First-principles data

MoOBr3* → MoOBr2* + Br* on the Si-terminated Mo5Si3(110) surface; RPBE//rev-vdW-DF2 (remark: this method puts whole depositions too far uphill); reaction energy relative to isolated adsorbed species, without coadsorbate interactions -0.72 eV